BiTaLi2O6 in R3, +1.5% shear, axes [0001] and [11-20] / DFT-r2SCAN / onset energy of strong light absorption (abs. coeff. 10/μm) 2.678 eV / 589 nm reflectivity 20.20 % / refractive index at a wavelength of 589 nm 2.632 / absorption index k at 589 nm 0.004 / refractive index at a wavelength of 193 nm 1.829 / absorption index k at 193 nm 1.458
CrSi2 in Fddd, +3.38% shear, axes [010] and [100] / mBJ / onset energy of strong light absorption (abs. coeff. 10/μm) 0.914 eV / 589 nm reflectivity 50.13 % / refractive index at a wavelength of 589 nm 4.357 / absorption index k at 589 nm 2.499 / refractive index at a wavelength of 193 nm 2.372 / absorption index k at 193 nm 3.920 [measured: CrSi2 (P6222): refractive index 2.458 (at 400 nm, polycrystalline film)]
ScInB2N4 in P3m1 / HSE03 / onset energy of strong light absorption (abs. coeff. 10/μm) 3.829 eV / 589 nm reflectivity 20.93 % / refractive index at a wavelength of 589 nm 2.686 / absorption index k at 589 nm 0.017 / refractive index at a wavelength of 193 nm 2.538 / absorption index k at 193 nm 1.159
wolframite TaInO4, +2% biaxial strain parallel to (010) / DFT-r2SCAN / onset energy of strong light absorption (abs. coeff. 10/μm) 4.547 eV / 589 nm reflectivity 14.14 % / refractive index at a wavelength of 589 nm 2.205 / absorption index k at 589 nm 0.000 / refractive index at a wavelength of 193 nm 2.128
WTeO6 in P3 / GW (G₀W₀@PBE) / onset energy of strong light absorption (abs. coeff. 10/μm) 3.955 eV / 589 nm reflectivity 16.61 % / refractive index at a wavelength of 589 nm 2.376 / absorption index k at 589 nm 0.000 / refractive index at a wavelength of 193 nm 1.613 / absorption index k at 193 nm 1.261
4H-Ge in P63/mmc / r2SCANh / onset energy of strong light absorption (abs. coeff. 10/μm) 2.182 eV / 589 nm reflectivity 41.24 % / refractive index at a wavelength of 589 nm 4.556 / absorption index k at 589 nm 0.383 / refractive index at a wavelength of 193 nm 1.302 / absorption index k at 193 nm 2.976 [measured: Ge (Fd-3m): refractive index 4 (rounded)]
beta-MoSi2, ε_[11-20] = -1.5%, uniaxial / Hartree-Fock / onset energy of strong light absorption (abs. coeff. 10/μm) 6.429 eV / 589 nm reflectivity 28.84 % / refractive index at a wavelength of 589 nm 3.320 / absorption index k at 589 nm 0.000 / refractive index at a wavelength of 193 nm 4.830 / absorption index k at 193 nm 0.148 [measured: unstrained MoSi2 (C11b, I4/mmm): refractive index 5.212 (single crystal, at 1239.8 nm, along c, ellipsometry)]
NaCsO8BrCl in R3m / MN12-SX / onset energy of strong light absorption (abs. coeff. 10/μm) 7.455 eV / 589 nm reflectivity 5.184 % / refractive index at a wavelength of 589 nm 1.590 / absorption index k at 589 nm 0.000 / refractive index at a wavelength of 193 nm 1.769 / absorption index k at 193 nm 0.006
InHg2AgS4 in Cm / DFT-HSE06 / onset energy of strong light absorption (abs. coeff. 10/μm) 2.451 eV / 589 nm reflectivity 21.61 % / refractive index at a wavelength of 589 nm 2.675 / absorption index k at 589 nm 0.381 / refractive index at a wavelength of 193 nm 2.293 / absorption index k at 193 nm 1.278
ZnHF in Pmn2_1, lattice fixed to that of MgHF / DFT-HSE06 / onset energy of strong light absorption (abs. coeff. 10/μm) 4.544 eV / 589 nm reflectivity 9.246 % / refractive index at a wavelength of 589 nm 1.874 / absorption index k at 589 nm 0.000 / refractive index at a wavelength of 193 nm 1.388 / absorption index k at 193 nm 0.712
Zn8S5Se2Te in P3m1 / DFT-HSE06 / onset energy of strong light absorption (abs. coeff. 10/μm) 3.931 eV / 589 nm reflectivity 18.74 % / refractive index at a wavelength of 589 nm 2.526 / absorption index k at 589 nm 0.009 / refractive index at a wavelength of 193 nm 3.068 / absorption index k at 193 nm 1.849
SnSc2ZnO6 in R3, lattice fixed to that of ZnIn2SnO6 / DFT-PBEsol / onset energy of strong light absorption (abs. coeff. 10/μm) 3.809 eV / 589 nm reflectivity 15.78 % / refractive index at a wavelength of 589 nm 2.318 / absorption index k at 589 nm 0.000 / refractive index at a wavelength of 193 nm 2.196 / absorption index k at 193 nm 1.192
YNaK2Cl6 in R-3, -1.5% biaxial strain parallel to (0001) / DFT-PBEsol / onset energy of strong light absorption (abs. coeff. 10/μm) 5.431 eV / 589 nm reflectivity 7.856 % / refractive index at a wavelength of 589 nm 1.779 / absorption index k at 589 nm 0.000 / refractive index at a wavelength of 193 nm 1.523 / absorption index k at 193 nm 0.482
CuSrSeF in P4/nmm, -0.75% biaxial strain parallel to (001) / RS-DDH / onset energy of strong light absorption (abs. coeff. 10/μm) 3.601 eV / 589 nm reflectivity 16.84 % / refractive index at a wavelength of 589 nm 2.392 / absorption index k at 589 nm 0.000 / refractive index at a wavelength of 193 nm 2.190 / absorption index k at 193 nm 1.227
Ru2As3P in Pm / MVS / onset energy of strong light absorption (abs. coeff. 10/μm) 1.441 eV / 589 nm reflectivity 43.17 % / refractive index at a wavelength of 589 nm 4.615 / absorption index k at 589 nm 0.976 / refractive index at a wavelength of 193 nm 1.781 / absorption index k at 193 nm 3.037
YAgRb2F6 in Fm-3m / B3LYP / onset energy of strong light absorption (abs. coeff. 10/μm) 8.658 eV / 589 nm reflectivity 3.343 % / refractive index at a wavelength of 589 nm 1.448 / absorption index k at 589 nm 0.000 / refractive index at a wavelength of 193 nm 1.550 / absorption index k at 193 nm 0.018
ZrHfSi2C4 in P3m1, +4.5% biaxial strain parallel to (0001) / DFT-r2SCAN / onset energy of strong light absorption (abs. coeff. 10/μm) 1.520 eV / 589 nm reflectivity 29.03 % / refractive index at a wavelength of 589 nm 3.030 / absorption index k at 589 nm 0.913 / refractive index at a wavelength of 193 nm 2.117 / absorption index k at 193 nm 2.378
chalcopyrite AlAgSe2 in I-42d / DFT-PBEsol / onset energy of strong light absorption (abs. coeff. 10/μm) 2.663 eV / 589 nm reflectivity 26.23 % / refractive index at a wavelength of 589 nm 3.083 / absorption index k at 589 nm 0.220 / refractive index at a wavelength of 193 nm 2.019 / absorption index k at 193 nm 2.064 [measured: refractive index 2.47 (chalcopyrite)]
SnZrO3 in Amm2 / TASK / onset energy of strong light absorption (abs. coeff. 10/μm) 4.351 eV / 589 nm reflectivity 14.94 % / refractive index at a wavelength of 589 nm 2.260 / absorption index k at 589 nm 0.000 / refractive index at a wavelength of 193 nm 2.908 / absorption index k at 193 nm 1.191
PbHg2Zn3Se6 in Pmm2, on the lattice of CdHg2Zn3Se6 / DFT-r2SCAN / onset energy of strong light absorption (abs. coeff. 10/μm) 2.123 eV / 589 nm reflectivity 29.77 % / refractive index at a wavelength of 589 nm 3.337 / absorption index k at 589 nm 0.444 / refractive index at a wavelength of 193 nm 1.900 / absorption index k at 193 nm 1.841
PbTe in P6_3/mmc, ε_[0001] = -2%, uniaxial / DFT-r2SCAN / onset energy of strong light absorption (abs. coeff. 10/μm) 1.742 eV / 589 nm reflectivity 58.23 % / refractive index at a wavelength of 589 nm 6.382 / absorption index k at 589 nm 2.572 / refractive index at a wavelength of 193 nm 0.586 / absorption index k at 193 nm 2.016 [measured: unstrained PbTe (Fm-3m): refractive index 5.5 (infrared, over 3.5-40 um)]
orthorhombic SiS2 in Ibam, -3% biaxial strain in the (010) plane / RS-DDH (remark: doubtful: the result may owe much to the strain of another method's geometry) / onset energy of strong light absorption (abs. coeff. 10/μm) 5.987 eV / 589 nm reflectivity 11.86 % / refractive index at a wavelength of 589 nm 2.050 / refractive index at a wavelength of 193 nm 2.654 / absorption index k at 193 nm 0.286
Ta2Mg2O7 in C2/m, ε_[100] = -0.5%, uniaxial / DFT-r2SCAN / onset energy of strong light absorption (abs. coeff. 10/μm) 5.072 eV / 589 nm reflectivity 10.19 % / refractive index at a wavelength of 589 nm 1.938 / absorption index k at 589 nm 0.000 / refractive index at a wavelength of 193 nm 2.251 / absorption index k at 193 nm 0.537
PbTiO3 in R3c / TASK / onset energy of strong light absorption (abs. coeff. 10/μm) 4.056 eV / 589 nm reflectivity 18.70 % / refractive index at a wavelength of 589 nm 2.524 / absorption index k at 589 nm 0.000 / refractive index at a wavelength of 193 nm 2.644 / absorption index k at 193 nm 1.071 [measured: PbTiO3 (P4mm): refractive index 2.6977 (at 589 nm)]